Calculated properties

r2SCAN+rVV10 run on Sc3Te4 (R3m) finished: total magnetic moment per atom = 0.00 μB per atom